Calculated properties

Q: What does HSE give for MgZn3S2Se2 [Pmm2] (on the lattice of CdZn3S2Se2)?
A: The mean NN distance is 2.437 Å and the avg. NN distance at the Mg site (4 neighbors) is 2.519 Å.

Q: What does r²SCAN give for Rb2MoWCl12 [R-3m] (+4.5% biaxial strain in the (0001) plane, other dimensions held)?
A: The mean NN distance is 2.479 Å, the shortest bond length from Cl to its first coordination sphere is 2.326 Å and the d<sub>max</sub> from Cl to its first coordination shell is 2.353 Å.

Task: estimate the GGA-PBEsol result for monoclinic Cd<sub>2</sub>HfZrN<sub>4</sub> [P2/m] (cell parameters taken from Mg<sub>2</sub>HfZrN<sub>4</sub>).
Answer: mean NN distance 2.193 Å and avg. NN distance at the Cd site (6 neighbors) 2.333 Å

Q: What does r²SCAN give for L12 TiPd<sub>3</sub> [Pm-3m] (-3% biaxial strain parallel to (111), zero out-of-plane strain)?
A: The mean NN distance is 2.674 Å, the shortest bond length from Ti to its first coordination sphere is 2.674 Å and the d<sub>max</sub> from Ti to its first coordination shell is 2.729 Å.

Q: What does GGA-PBEsol give for monoclinic AuPF<sub>6</sub> [C2/c]?
A: The mean NN distance is 1.690 Å, the cell length a is 9.751 Å, the β angle of the conventional unit cell is 101.3 ° and the shortest interatomic distance involving Au is 2.089 Å.

Q: What does HSE give for fergusonite YNbO4 [C2/c] (+2.25% shear strain between [100] and [010])?
A: The mean NN distance is 1.941 Å, the shortest bond length from O to its first coordination sphere is 1.840 Å and the d<sub>max</sub> from O to its first coordination shell is 1.912 Å.

Task: estimate the r2SCAN+D3(BJ) result for PtTe [R-3m] (+0.75% shear strain between [11-20] and [1-100]).
Answer: mean NN distance 2.596 Å, shortest bond length from Te to its first coordination sphere 2.596 Å and d<sub>max</sub> from Te to its first coordination shell 2.597 Å

Task: estimate the r²SCAN result for TaWNb2Si4As4 [I4mm] (on the lattice of TaWNb2Si4P4).
Answer: mean NN distance 2.543 Å and avg. NN distance at the As site (9 neighbors) 2.783 Å